* Cmcm TiSi2(021) on P-3m1 HfS2(0001): r2SCAN+rVV10 with HSE06 band edges (remark: this method failed a lab check: a barrier's change between two metals on one substrate) electron Schottky barrier 0.27 eV, hole Schottky barrier 1.57 eV
* cubic V3Sb(111)/trigonal neodymium oxysulfide (0001): r2SCAN+rVV10 (remark: this method failed a lab check: work of separation) work of separation W_sep 2.74 J/m²